Calculated properties

crystal; space group; system; functional; result
TiNbZn4; F-43m; -4.5% biaxial strain in the (001) plane; PET-MAD-S 1.6 (machine-learned potential); "ΔE vs. the undeformed cell 55.89 meV per atom; avg. in-plane stress (+ = tension) -14.69 GPa"
Sc₂In₂Al₃N₇; Cm; uniaxial strain ε = -1.6% along [010]; DFT-r2SCAN; "ΔE vs. the undeformed cell 2.273 meV per atom; axial stress under uniaxial loading (tensile positive) -4.202 GPa"